Calculated properties

formula	system	functional	remark	activation barrier from the adsorbed reactant [eV]
surface dissociation step CH2C(C)O* + * → CHC(C)O* + H* on Al/Ru-terminated RuAl(110)	-	rev-vdW-DF2	this method missed its lab check	1.18
surface step SiH2Cl2* → SiHCl2* + H* on the Ni termination of δ-Ni2Si(100) (cell axes b < a < c) covered beforehand with 5.7 CO per nm²	supercell area of 1.05 nm²	rev-vdW-DF2	this method missed its lab check on clean surfaces' barriers; the layer rearranges into a higher form than its reference, and a lower one may exist; an adsorbed state may be short-lived	0.04